DFT results

When the (010) surface of As2 Ga1 In3 N2 [Cm] (d_slab = 3.8 Å) is calculated with EV93, the calculated E_gap is 1.71 eV.
We ran PBEsol+DMFT on the (0001) surface of heazlewoodite-type Ni3Se2 (d_slab = 14.2 Å) and found that its calculated E_gap is 0.00 eV.
When an atomically thin sheet of Bi1 Ga1 Ge1 Te4 [R3m] (2L) is calculated with rev-vdW-DF2, the calculated E_gap is 0.00 eV.
We ran HSE06 hybrid DFT on the (110) surface of Mo1 Nb1 [Fd-3m] (d_slab = 9.0 Å) and found that its calculated E_gap is 0.00 eV.
We ran DFT (PBEsol) on Mo2 P1 [I4/mcm] and found that its calculated E_gap is 0.00 eV.
We ran HSE06 hybrid DFT on Ag1 Cu1 Sc4 [P4/mmm] and found that its calculated E_gap is 0.00 eV.
When Br3 Cl1 H2 Li1 Rb1 [P1] is calculated with DFT (PBEsol), the calculated E_gap is 4.50 eV.
We ran HSE12s on C3 Ta2 Y2 [C2/m] and found that its calculated E_gap is 0.00 eV.
When Ge2 Si1 Ta3 Zr3 [P-6] is calculated with r2SCAN meta-GGA, the calculated E_gap is 0.00 eV.
We ran optB88-vdW on Hf1 S2 Te4 Zr2 [Cm] and found that its calculated E_gap is 0.00 eV.
When F1 Se1 Y1 [P6_3/mmc] is calculated with DFT (PBEsol), the calculated E_gap is 1.66 eV.
When AlGa3Ti2O10 [Cm] is calculated with HSE06 hybrid DFT, the calculated E_gap is 4.75 eV.
Measurements on bulk Ga2O3 (α, corundum, R-3c) find a band gap of 5.1 eV. When the (0001) surface of α-Ga2O3 [R-3c] (d_slab = 6.7 Å) is calculated with DFT (PBEsol), the calculated E_gap is 3.11 eV.
We ran GLLB-SC on an atomically thin sheet of H2 Li1 N1 [C2/c] (3L) and found that its calculated E_gap is 5.80 eV.
Experimentally, bulk AlP (phase not stated) has a band gap of 2.45 eV (approximate). We ran r2SCAN meta-GGA on the (001) surface of AlP [P42/mnm] (15.6 Å film) and found that its calculated E_gap is 2.10 eV.
We ran optB88-vdW on a (110) film of ScAu (about 14 Å thick) and found that its calculated E_gap is 0.00 eV.